DFT results

[DFT-r2SCAN] Ba6N2AsP in Fm-3m (remark: doubtful: the cell and its end members may not have kept one structure): mixing energy relative to Ba3NAs and Ba3NP in the Pm-3m structure = 0.437 meV per atom